Calculated properties

Calculations on the (010) surface of Tl4SSe (C2/m) (6.5 Å film) with hybrid DFT (HSE06) (remark: doubtful: it includes the strain energy of another functional's geometry) yield a specific surface energy of 0.17 J/m^2.
Calculations on the PdAuIn2 (110) surface (Fm-3m, No. 225) (4.7 Å film) with r²SCAN+rVV10 yield a specific surface energy of 0.84 J/m^2.
With EAM (force field), we obtain for the (100) surface of TaCo5 (Cmmm) (5.3 Å film) a specific surface energy of 2.15 J/m^2.
Calculations on the ordered Hf0.25Zr0.5Ti0.25O2 (010) surface (Imm2, No. 44) (10.1 Å film) with DFT (r2SCAN) (remark: doubtful: a label or description may not fit the structure that was computed) yield a specific surface energy of 1.17 J/m^2.
With DFT (r2SCAN), we obtain for the Sc2NiAl (110) surface (P4/mmm, No. 123) (11.3 Å film) a specific surface energy of 1.49 J/m^2.
Calculations on the Ni4Al (001) surface (Imma, No. 74) (17.8 Å film) with optPBE-vdW (remark: doubtful: it includes the strain energy of another functional's geometry) yield a specific surface energy of 2.06 J/m^2.
Calculations on the ordered Cd0.5Zn0.5S (100) surface (Pna21, No. 33) (10.2 Å film) with HISS (remark: doubtful: it includes the strain energy of another functional's geometry) yield a specific surface energy of 0.44 J/m^2.
Calculations on the Al6PAs5 (100) surface (C2, No. 5) (17.9 Å film) with MACE-MPA-0 (machine-learned potential) yield a specific surface energy of 0.64 J/m^2.
With DFT (PBEsol), we obtain for the CaAg2TeSe4 (110) surface (Imma, No. 74) (8.5 Å film) a specific surface energy of 0.30 J/m^2.
With DFT (r2SCAN), we obtain for the TaAu4 (110) surface (I4/mmm, No. 139) (6.2 Å film) a specific surface energy of 1.44 J/m^2.
Calculations on the (010) surface of Pb4SnSe2Te3 (Cm) (8.9 Å film) with DFT (PBEsol) yield a specific surface energy of 0.33 J/m^2.
Calculations on the Sr2In2Al (100) surface (C2/m, No. 12) (10.4 Å film) with DFT (PBEsol) yield a specific surface energy of 0.91 J/m^2.
Calculations on the Hf8Al (100) surface (I4/mmm, No. 139) (9.4 Å film) with DFT (r2SCAN) yield a specific surface energy of 2.11 J/m^2.
With vdW-DF2, we obtain for the (100) surface of SrNbNO2 (I4cm) (8.3 Å film) (remark: doubtful: it includes the strain energy of another functional's geometry) a specific surface energy of 1.23 J/m^2.
With r²SCAN+rVV10, we obtain for the Sc4AgZn (110) surface (P4/mmm, No. 123) (9.2 Å film) a specific surface energy of 1.32 J/m^2.
With DFT (PBEsol), we obtain for the (11-20) surface of BaPtZn (P63/mmc) (4.4 Å film) a specific surface energy of 0.68 J/m^2.
Calculations on the ordered Sr0.5Ca0.5CrO4 (100) surface (I-4m2, No. 119) (7.4 Å film) with SG4 (remark: doubtful: it includes the strain energy of another functional's geometry) yield a specific surface energy of 0.24 J/m^2.
With r²SCAN+SOC, we obtain for the Ba2CN2Br2 (010) surface (C2/m, No. 12) (6.9 Å film) a specific surface energy of 0.37 J/m^2.
Calculations on the (100) surface of SnHg3Se4 (I-42m) (9.4 Å film) with WC yield a specific surface energy of 0.57 J/m^2.
With DFT (r2SCAN), we obtain for the Mg2ZnS2Se (100) surface (Cmc21, No. 36) (6.0 Å film) a specific surface energy of 0.66 J/m^2.
With SCAN+rVV10, we obtain for the Y2PdAuAl4 (010) surface (Amm2, No. 38) (4.3 Å film) (remark: doubtful: it includes the strain energy of another functional's geometry) a specific surface energy of 1.71 J/m^2.
Calculations on the Hf3Ru2Ni (110) surface (P4/mmm, No. 123) (9.0 Å film) with DFT (PBEsol) yield a specific surface energy of 2.17 J/m^2.
Calculations on the Rb2NaRhCl6 (10-10) surface (P-3m1, No. 164) (18.0 Å film) with LDA (VWN) (remark: doubtful: it includes the strain energy of another functional's geometry) yield a specific surface energy of 0.15 J/m^2.
With hybrid DFT (HSE06), we obtain for the YScMn2CSi2 (010) surface (Cm, No. 8) (5.5 Å film) (remark: doubtful: it includes the strain energy of another functional's geometry) a specific surface energy of 1.60 J/m^2.
Calculations on the CsLiSeO4 (110) surface (F-43m, No. 216) (14.4 Å film) with MACE-MPA-0 (machine-learned potential) yield a specific surface energy of 0.36 J/m^2.
Calculations on the (110) surface of Zr2MoRh (Fm-3m) (4.6 Å film) with rev-vdW-DF2 (remark: doubtful: it includes the strain energy of another functional's geometry) yield a specific surface energy of 2.12 J/m^2.
Calculations on the Fr2NaInF6 (110) surface (Fm-3m, No. 225) (6.4 Å film) with HISS (remark: doubtful: it includes the strain energy of another functional's geometry) yield a specific surface energy of 0.30 J/m^2.
With DFT (PBEsol), we obtain for the PtAg2Cu3 (11-20) surface (R3m, No. 160) (8.1 Å film) a specific surface energy of 1.57 J/m^2.
Calculations on the Mg4NiCu2 (0001) surface (R-3m, No. 166) (21.0 Å film) with DFT (PBEsol) yield a specific surface energy of 0.88 J/m^2.
With EAM (force field), we obtain for the Zr2Al3 (110) surface (P4/m, No. 83) (9.4 Å film) a specific surface energy of 1.32 J/m^2.
With PET-OMat-S (machine-learned potential), we obtain for the (0001) surface of hexagonal LaH3O3 (P63/m) (3.8 Å film) a specific surface energy of 0.30 J/m^2.
With mBEEF, we obtain for the B1 yttrium monosulfide (001) surface (8.2 Å film) (remark: doubtful: it includes the strain energy of another functional's geometry) a specific surface energy of 0.49 J/m^2.